First-principles data

When Zr6Ru5Al7 (space group P63/mcm) is calculated with r2SCAN meta-GGA, the enthalpy of formation is -0.74 eV per atom.
We ran r²SCAN+rVV10 on chalcopyrite-type zinc tin antimonide and found that its hole effective mass in the ab plane is 0.26 m_e and its hole effective mass along c is 0.28 m_e. Experimentally, it has a hole mass of 0.25 m_e (valence band B) and a hole mass of 0.031 m_e (valence band A).
We ran r²SCAN+U on MoSi2O6 (space group C2/c) and found that its n(Mo 4d) per atom summed over filled states is 3.7, its VBM-referenced center of mass of the occupied Mo 4d partial DOS is -3.99 eV, its n(Si 3p) per atom summed over filled states is 0.9, its VBM-referenced center of mass of the occupied Si 3p partial DOS is -6.06 eV, its n(O 2p) per atom summed over filled states is 5.1 and its VBM-referenced center of mass of the occupied O 2p partial DOS is -4.35 eV.
We ran r2SCAN meta-GGA on CaScP (space group I4/mmm) and found that its mean atoms-in-molecules (AIM) charge on Ca is 1.35 e, its mean atoms-in-molecules (AIM) charge on Sc is 0.83 e and its mean atoms-in-molecules (AIM) charge on P is -2.18 e.